Within ωB97M-V//r²SCAN+rVV10, the etch step *Zn + *SH + HF(g) + NH3(g) → *Zn-F + H2S(g) + NH3(g) (HF turning SH into H2S, with NH3 as the proton's relay) on ZB ZnS(110) with H2S at one per top Zn site, one in three dissociated to SH and H (1.22 nm² cell) (remark: not checked against measurements) is found to have an E_ads of both molecules together before reaction (negative if bound) of -1.23 eV and a ΔE (separated reactants → separated products) of 0.16 eV.

The etch step (*N)2(*NH)SiH + HF(g) + H2O(g) → (*N)2SiHF···*NH2 + H2O(g) (HF adding across the Si-N back bond (to *NH), with H2O as the proton's relay) on β-Si3N4(0001) with 6.0 Si-H and 6.0 NH per nm² (1.50 nm² cell) was studied in rev-vdW-DF2//r²SCAN+rVV10 (remark: not checked against measurements), where its energy of co-adsorption of both molecules prior to reaction (exothermic negative) equals -0.93 eV, its ΔE_rxn with reactants and products at infinite separation equals 0.04 eV, its reaction energy from separated reactants to adsorbed products equals -0.30 eV and its energy required to desorb the volatile reaction product equals 0.34 eV.

The etch step *TiF + *O + HF(g) + H2O(g) → *TiF-F + *O-H + H2O(g) (HF splitting its H-F bond over TiF and O, with H2O as the proton's relay) on fluorinated rutile TiO2(110) surface with 5.2 terminal and 5.2 bridging F atoms per nm² (1.15 nm² cell) was studied in r²SCAN+rVV10 (remark: not checked against measurements; sensitive to the slab's thickness; the surface is metastable, as it has a lower form), where its E_ads of both molecules together before reaction (negative if bound) equals -0.88 eV and its ΔE (separated reactants → separated products) equals 0.63 eV.

The etch step *Mg + *OH + HF(g) + H2O(g) → *Mg-F + H2O(g) + H2O(g) (HF turning OH into H2O, with H2O as the proton's relay) on hydroxylated MgO(111) slab bearing 13.1 bridging OH per nm² (0.91 nm² cell) was studied in HSE06-D3(BJ)//r²SCAN+rVV10 (remark: not checked against measurements), where its energy of co-adsorption of both molecules prior to reaction (exothermic negative) equals -1.23 eV and its ΔE_rxn with reactants and products at infinite separation equals -0.88 eV.

Within HSE06-D3(BJ)//r²SCAN+rVV10 with a ωB97M-V cluster correction, the etch step (*O)TiF3 + HF(g) + H2O(g) → *OH + H2O(g) + TiF4(g) (HF breaking the last Ti-O back bond, with H2O as the proton's relay; once the site has reacted with 2 HF; Ti in place of the reacting Si atom; the site also has a dative bond to *OH) on OH-terminated SiO2(101) (α-cristobalite, single silanols, 4.9 OH nm⁻²) (1.63 nm² cell) (remark: not checked against measurements) is found to have an energy of co-adsorption of both molecules prior to reaction (exothermic negative) of -1.32 eV.

Within RPBE//r²SCAN+rVV10, the etch step *Ga + *AsH + HF(g) + NH3(g) → *Ga-F + *AsH-H + NH3(g) (HF splitting its H-F bond over Ga and AsH, with NH3 as the proton's relay) on As-dimer-terminated (2×2)-GaAs(100) with a single H on every dimer (1.28 nm² cell) (remark: not checked against measurements) is found to have an E_ads of both molecules together before reaction (negative if bound) of -0.32 eV, a ΔE (separated reactants → separated products) of -0.09 eV, a reaction energy from the separated reactants to the adsorbed products, before desorption of 0.01 eV and an energy of the desorbed gaseous product relative to its adsorbed state of -0.09 eV.

The etch step (*Si)2Si(OH)2 + H2O(g) + H2O(g) → (*Si)Si(OH)3 + *SiH + H2O(g) (H2O breaking the Si-Si back bond, with a second H2O as the proton's relay; once the site has reacted with 1 H2O) on Si0.5Ge0.5(100)-2×1 with one H saturating the dangling bond of each dimer atom (at the Si that starts bonded to O at 1.64, O at 1.65, Si at 2.36 and Si at 2.36 Å, whose 2.36 Å bond breaks, 1.22 nm² cell) was studied in RPBE//r²SCAN+rVV10 (remark: not checked against measurements; one random arrangement of the alloy), where its energy of co-adsorption of both molecules prior to reaction (exothermic negative) equals -0.45 eV, its ΔE_rxn with reactants and products at infinite separation equals -0.21 eV, its overall reaction energy at the best site identified (reactants and products both separated) equals -0.38 eV, its reaction energy from separated reactants to adsorbed products equals -0.17 eV and its energy required to desorb the volatile reaction product equals -0.04 eV.

Within ωB97M-V//r²SCAN+rVV10, the etch step *GaCl2 + *N + HF(g) + H2O(g) → *GaCl2-F + *N-H + H2O(g), where F is shared with Ga (HF splitting its H-F bond over GaCl2 and N, with H2O as the proton's relay) on GaN(0001), with three Cl for every four top Ga atoms (1.05 nm² cell) (remark: not checked against measurements; other bonds change too; the polar slab has an unscreened field) is found to have an E_ads of both molecules together before reaction (negative if bound) of -1.56 eV.

The etch step (*NH)2(*O)SiF + HF(g) + NH3(g) → (*NH)2SiF2 + *OH + NH3(g) (HF breaking the Si-O back bond, with NH3 as the proton's relay) on amorphous Si2N2O surface bearing 1.7 NH2 groups, 3.4 OH groups and 3.4 NH groups per square nanometer (at the Si that starts bonded to F at 1.59, O at 1.64, N at 1.69 and N at 1.71 Å, whose 1.64 Å bond breaks, 1.18 nm² cell) was studied in HSE06-D3(BJ)//r²SCAN+rVV10 (remark: not checked against measurements; a proton is already shared or passed in the adsorbed state; one patch of a glass that a learned potential made; one site of one small amorphous model; the surface is metastable, as it has a lower form), where its energy of co-adsorption of both molecules prior to reaction (exothermic negative) equals -1.54 eV.

The etch step (*Ge)3Ge(OH) + H2O(g) + H2O(g) → (*Ge)2Ge(OH)2 + *GeH + H2O(g) (H2O breaking the Ge-Ge back bond, with a second H2O as the proton's relay) on Ge(111):H (1 H per top Ge) (1.25 nm² cell) was studied in RPBE//r²SCAN+rVV10 (remark: not checked against measurements), where its energy of co-adsorption of both molecules prior to reaction (exothermic negative) equals -0.32 eV, its ΔE_rxn with reactants and products at infinite separation equals 1.24 eV, its overall reaction energy at the best site identified (reactants and products both separated) equals 1.17 eV, its reaction energy from separated reactants to adsorbed products equals 1.18 eV and its energy required to desorb the volatile reaction product equals 0.06 eV.

Within HSE06-D3(BJ)//r²SCAN+rVV10, the etch step (*Si)(*SiH)2Si(OH) + H2O(g) + NH3(g) → (*SiH)2Si(OH)2 + *SiH + NH3(g) (H2O breaking the Si-Si back bond, with NH3 as the proton's relay) on Si(110):H (1 H per top Si) (1.25 nm² cell) (remark: not checked against measurements) is found to have an energy of co-adsorption of both molecules prior to reaction (exothermic negative) of -0.88 eV, a ΔE_rxn with reactants and products at infinite separation of -0.33 eV, a reaction energy from separated reactants to adsorbed products of -0.51 eV and an energy required to desorb the volatile reaction product of 0.18 eV.